DFT results

Our DFT code (r²SCAN) predicts that the TiN electrode on 2.75-nm-thick HfO2 and 0.4-nm-thick SiO2 with 2 Al and 1 Ta atoms in the capping plane plus 3 oxygen-plane and 4 contact-plane vacancies has a threshold voltage of 0.142 V, a log10 of the gate leakage of -5.68 A/cm², a channel charge of 9.56 10¹²/cm² and an effective work function of 4.35 eV.

VASP (PBE) gives WC on 2.3 nm HfO2 and 0.5 nm SiO2, cap plane with 1 Al, oxygen plane with 3 N a threshold voltage of 0.118 V, a log10 of the gate leakage of -4.12 A/cm² and an effective work function of 4.32 eV.

VASP (PBE) predicts that MoC on 2.2 nm HfO2 and 1 nm SiO2, cap plane with 2 Y, contact plane with 1 Ta and 3 Ti has a threshold voltage of 0.249 V, a log10 of the gate leakage of -7.26 A/cm² and an effective work function of 4.48 eV.

drift-diffusion with the PBEsol barrier (HSE06 oxide band edges) predicts that the ZrN/1.8 nm HfO2/0.7 nm SiO2 gate stack with 1 Zr in the cap plane, 3 N in the oxygen plane, 4 Hf in the contact plane and 4 C in the second plane has a threshold voltage of -0.152 V.

VASP (PBE) gives TiC on 1.8 nm HfO2 and 0.7 nm SiO2, oxygen plane with 3 N, contact plane with 4 Al a threshold voltage of -0.0492 V, a log10 of the gate leakage of -2.40 A/cm², a channel charge of 12.0 10¹²/cm² and an effective work function of 4.16 eV.

VASP (PBE) predicts that the TaC/1.8 nm HfO2/0.7 nm SiO2 gate stack (cap plane: 3 Ti, O plane: 3 N) has a threshold voltage of 0.161 V, a log10 of the gate leakage of -3.28 A/cm² and an effective work function of 4.37 eV.

VASP (PBE) predicts that HfN on 2.4 nm HfO2 and 0.5 nm SiO2, oxygen plane with 2 C and 1 N has a threshold voltage of 0.145 V, a log10 of the gate leakage of -4.70 A/cm² and an effective work function of 4.35 eV.

Our DFT code (LDA) gives VN/HfO2/SiO2 (t_HfO2 = 2.8 nm, t_SiO2 = 0.4 nm) a threshold voltage of -0.483 V, a log10 of the gate leakage of -2.77 A/cm², an effective work function of 3.72 eV and a work of separation of 3.28 J/m².